DFT results

## Ta2NbMo9 [#71]
LDA results
remark: doubtful: it includes the strain energy of another functional's geometry
heat of formation: -0.10 eV atom⁻¹